Calculated properties

formula & symmetry & case & theory & remark & result \\
\hline
namansilite (MnNaSi$_2$O$_6$) & - & platinum-on-manganese substitution, 1 in every 4 substituted & DFT-HSE06 & - & unit-cell parameter a 9.719 Å; b 8.899 Å; lattice parameter c 5.331 Å; average bond length at the dopant site (6 nearest neighbors) 2.000 Å; ΔV$_{atom}$/V$_{atom}$ 2.884 % \\
UCuSb2 & P4/nmm & (100) surface, 8.6 Å film & CHGNet 0.3.0 (machine-learned potential) & - & surface energy 0.45 J/m2 \\
cubic perovskite FeSrO$_3$ & #221 & sulfur-on-oxygen substitution, 1 in every 24 substituted & PBEsol+DMFT & - & largest lasting magnetic moment of any d shell in the paramagnetic regime 3.761 μ_B; largest equal-time local magnetic moment of any d shell 3.920 μ_B \\
InGa3PAs3 & P3m1 & S substituting for P, 1 in 4 & DFT-r2SCAN & - & substitution energy E$_{sub}$ 0.33 eV \\
In3GaAsSb3 & R3m & (11-20) surface, 8.9 Å film & DFT-HSE06 & - & calculated VBM–CBM gap 1.32 eV \\
AlGa$_2$B$_2$As$_5$ & #160 & - & DFT-HSE06 & - & calculated lowest direct band-gap energy E$_{dir}$ 0.932 eV; hole conductivity effective mass (directional harmonic mean) 0.207 mₑ \\
In$_5$CoSc & #123 & neutral scandium antisite on the cobalt site, supercell of 28 atoms & DFT-r2SCAN & - & mean density of states in a window of roughly ±0.4 eV centred on E$_F$ 0.491 states/eV per atom \\
MnSrCs$_2$Br$_6$ & #164 & neutral lithium in an interstitial position, 30-atom supercell, elemental reference states & DFT-HSE06 & doubtful: it includes the strain energy of another functional's geometry & E$_f$ 0.72 eV \\